* Ta2AgLaO7 [I-4m2, #119], ε_[110] = -2%, uniaxial: PBEsol (remark: doubtful) hole effective mass m_h* harmonically averaged over directions 2.619 m_e
* ZrSn2 [Fddd]: PBEsol computed band gap E_g 0.00 eV
* ordered InGa0.5Al0.5Se3 [R3, #146]: PBEsol formation energy per atom -0.53 eV/atom
* MoVBr6 [P-31m, #162]: r²SCAN+rVV10 magnetization M 0.62 μ_B/atom
* ScCuOTe [Pmm2], +1% biaxial strain in the (001) plane: SevenNet-l3i5 (machine-learned potential) (remark: without LO-TO splitting) highest phonon wavenumber at q = 0 (without LO–TO splitting) 328 cm⁻¹
* Al2CuAg [P2/m, #10]: EAM (force field) (remark: doubtful: it relaxed to a cell whose proportions differ from the given one's by over 8%) lowest zone-centre optic mode frequency (negative when imaginary) 91.63 cm⁻¹
* diamond cubic Si: PBE VRH shear modulus G 64.29 GPa, Hill-averaged Young's modulus 154.8 GPa, stiffness matrix element C11 153.3 GPa, stiffness matrix element C12 54.15 GPa, stiffness matrix element C44 76.47 GPa [measured: shear modulus = 65 GPa, Young's modulus = 165 GPa (bulk), C11 = 165 GPa (cubic, single crystal, 298 K), C12 = 63.9 GPa (diamond, single crystal, pure), C44 = 79.6 GPa (diamond, single crystal, pure)]
* ZrSSe, sheet: PBE ionisation energy 5.91 eV
* ordered HgSe0.8Te0.2 [I-4m2, #119], ε_[001] = +2%, uniaxial: Stillinger-Weber (force field) (remark: without LO-TO splitting) highest phonon wavenumber at q = 0 (without LO–TO splitting) 213 cm⁻¹
* Ti2SnBa3O9 [Cmm2, #35]: SevenNet-0+D3(BJ) (machine-learned potential) VRH shear modulus G 83.92 GPa, Hill-averaged Young's modulus 207.1 GPa
* Mn2SSe [P3m1], +1.6% biaxial strain in the (10-10) plane, other dimensions held: PET-OMat-S (machine-learned potential) (remark: not the ground state) strain-induced change in total energy 4.610 meV atom⁻¹, average in-plane stress (σ_xx + σ_yy)/2 (tensile > 0) 1.830 GPa
* ordered RbCl0.6Br0.4 [Immm, #71], +1% (001) biaxial strain: PBE electron effective mass m* 0.40 m_e